| Formula | System | Functional | Remark | +2/+1 CTL relative to the In0.5Ga0.5As VBM [eV] |
|---|---|---|---|---|
| (V_O + 2H) defect near the interface of Al2O3 with the In0.5Ga0.5As(110) substrate | 0.3 Å into the amorphous Al2O3 from interface 1, the upper (110) face of In0.5Ga0.5As against Al2O3 | HISS | one site in one model; one charge is only metastable; includes a wider rearrangement of the stack; the same calculation in HSE06 missed its lab check | 2.40 |